DFT results

| compound | case | theory | remark | principal value of A(⁶⁹Ga) closest to zero [MHz] | gallium-69 hyperfine parameter along the principal axis of second-strongest coupling [MHz] | largest-magnitude principal value of the ⁶⁹Ga hyperfine tensor [MHz] |
|---|---|---|---|---|---|---|
| GaN (gallium mononitride) | Cd_Ga–Va_N complex, charge +1, spin 1/2, about Cs symmetry, nucleus: Ga with 3 N at 1.89 to 1.90 Å, 3.18 Å from the atom with the most spin, mean of 2 alike | DFT-HSE06 | this charge is never the stable one; the isotropic part lacks core polarization | 23.8 | 24.1 | 108 |